First-principles data

1. Cl6 Cs1 In1 K1 Li1 (space group P3m1): GGA-PBEsol calculated band gap 3.5 eV
2. S2 Sn1 Sr1 (space group R$\bar{3}$m): HSE calculated band gap 1.9 eV
3. Hf1 In9 Zr2 (space group Fmmm): GGA-PBEsol calculated band gap 0.0 eV
4. SnZnS2 (space group R3m), -0.75% biaxial strain in the (0001) plane: r2SCAN+rVV10 calculated band gap 1.2 eV
5. ordered InP$_{0.5}$As$_{0.25}$Sb$_{0.25}$ (space group P3m1), -1% biaxial strain in the (0001) plane: r²SCAN calculated band gap 0.0 eV
6. CaGeO (space group P4/nmm), on the lattice of CaGeN: HISS calculated band gap 0.0 eV
7. ordered GaTe$_{0.5}$S$_{2.5}$ (space group P1): BLYP calculated band gap 1.6 eV
8. InGaAlN3 (space group Cm), +1.6% biaxial strain in the (010) plane, other dimensions held: TM calculated band gap 1.0 eV
9. S5 Se1 Zr3 (space group R3), +0.5% biaxial strain in the (0001) plane: SCAN+rVV10 calculated band gap 1.2 eV
10. ordered In$_{0.5}$Al$_{0.5}$P$_{0.5}$Sb$_{0.5}$ (space group P222$_1$): DFT-LDA calculated band gap 0.3 eV
11. VIrCo (space group P63/mmc): r²SCAN calculated band gap 0.0 eV
12. HgCN2 (space group P21/c), -3% biaxial strain in the (010) plane: rev-vdW-DF2 calculated band gap 1.7 eV